Computed values

According to r²SCAN+rVV10, tetragonal LiHg2AlSe4 (lithium mercury aluminum selenide) (No. 82) has a net spin moment of 0.00 μB per atom.

According to DFT (r2SCAN), a (01-12) slab of rhombohedral Mn2La3Sb3O14 (No. 166) has a surface energy σ of 1.15 J/m².

According to DFT (r2SCAN), cubic Hf3TaRu4 intermetallic (No. 229) has an enthalpy of formation of -0.73 eV per atom.

At the DFT (r2SCAN) level, Hf2C (P-3m1) shows a density of 12.41 g/cm3, an energy relative to competing phases of 47 meV per atom, an energy of cohesion of 7.51 eV per atom and a total density of states (TDOS) at E_F of 0.57 per eV per atom.

According to DFT (r2SCAN), Zr2FeGa8 (P4/mmm) has a density of 7.30 g/cm3, an energy relative to competing phases of 19 meV per atom, an energy of cohesion of 3.91 eV per atom and a total density of states (TDOS) at E_F of 0.46 per eV per atom.

At the DFT (r2SCAN) level, hexagonal DyCuSi (dysprosium copper silicide) (No. 194) shows an enthalpy of formation of -0.74 eV per atom.

At the r²SCAN+rVV10 level, the neutral cadmium vacancy (V_Cd) in orthorhombic ordered Mg0.25Cd0.75S (No. 31) (under cadmium-rich conditions) shows an energy of formation of 4.55 eV.

At the DFT (r2SCAN) level, the (001) surface of Cs3MgF5 (P4/mmm) shows an energy of adsorption of H2O using the density functional chosen for this attempt of -0.93 eV.

At the DFT (r2SCAN) level, Zr3TaSi2 (Fmm2) shows a net spin moment of 0.00 μB per atom.

According to DD-r²SCANH, Li2C2N8·2H2O (P-1) has a difference between the lowest direct and fundamental band gaps (E_dir − E_g) in DD-r2SCANH of 0.23 eV.

At the DFT (r2SCAN) level, a (130) slab of orthorhombic PdAuPb intermetallic (No. 63) shows a work function of 4.32 eV.

At the r²SCAN+rVV10 level, orthorhombic K2NaAlAs2 (potassium sodium aluminum arsenide) (No. 72) shows a calculated E_gap of 1.68 eV.

According to r²SCAN+U (on a learned potential's structures, which DFT didn't relax again where its forces were small, with any size correction from that potential's own relaxations), fergusonite NbLaO4 has a hydrogen interstitial migration energy along the most favorable pathway of 0.553 eV.

At the a search for hops corrected in HSE06 (with a learned potential, which alone relaxed some or all structures) level, tetragonal Ca2ZnN2 (calcium zinc nitride) (No. 139) (remark: here with no correction for the supercell's size) shows a copper interstitial migration energy along the most favorable pathway (HSE06) of 1.099 eV.

At the DFT (r2SCAN) level, the (10-10) surface of ThFeCo4 (P-6m2) (remark: on the ThCo side of (10−10), with the saddle 0.27 eV below the gas) shows a NH3 dissociation barrier starting from the gas-phase molecule at the r2SCAN level of 0.00 eV.

At the DFT (r2SCAN) level, LaRh6AlGe3 (P-6m2) shows a calculated E_gap of 0.00 eV.

At the DFT (r2SCAN) level, ErNbSi (P4/nmm) (remark: 4f moments left out) shows a net spin moment of 0.22 μB per atom.

At the r²SCAN+rVV10 level, CuBe2GaSe4 (I-42m) shows a density of 5.05 g/cm3, an energy relative to competing phases of 25 meV per atom and an energy of cohesion of 3.94 eV per atom.

According to DFT (r2SCAN), tetragonal Sr4InO5 (strontium indium oxide) (No. 79) has a bulk modulus B of 90 GPa.

According to DFT (r2SCAN), orthorhombic Sc7Hf16TiN16 (scandium hafnium titanium nitride) (No. 69) has a mean atomic volume of 13.9 Å^3/atom.

According to r²SCAN+rVV10, a (10-10) slab of hexagonal YbIn2 intermetallic (No. 194) has a surface energy σ of 1.22 J/m².

At the r²SCAN+rVV10 level, monoclinic K2SnS2 (potassium tin sulfide) (No. 14) shows an enthalpy of formation of -1.09 eV per atom.

According to DFT (r2SCAN), a (01-18) slab of norsethite BaMgC2O6 (No. 167) has a surface energy σ of 0.44 J/m².

At the DFT (r2SCAN) level, WRu2 (Immm) shows a density of 14.88 g/cm3, an energy of cohesion of 6.73 eV per atom and a total density of states (TDOS) at E_F of 1.237 per eV per atom.